Computed values

In the lab, AlFeO3 (orthorhombic, Pna21) shows a saturation moment per atom of 0.08 μB (powder, approximate, spontaneous magnetization per Fe). With HSE06 hybrid DFT, we obtain for AlFeO3 [R3c] (remark: not the ground state) a magnetic moment per atom of 1.00 Bohr magnetons per atom.